ordered Sc0.125Al0.875N [Cm], Al-site Ti (Ti(Al)), ordered alloy, Wyckoff position 2a, coordinated by 4 N at an average distance of 1.91 Å
functional: r2SCAN meta-GGA
distance between Ti and its nearest neighbor N in the +1 charge state: 1.90 angstrom
distance of the Ti atom from the lattice site, charge +1: 0.04 angstrom
distance between Ti and its nearest neighbor N in the 0 charge state: 1.99 angstrom
distance of the Ti atom from the lattice site, charge 0: 0.16 angstrom
distance between Ti and its nearest neighbor N in the -1 charge state: 2.01 angstrom
distance of the Ti atom from the lattice site, charge -1: 0.22 angstrom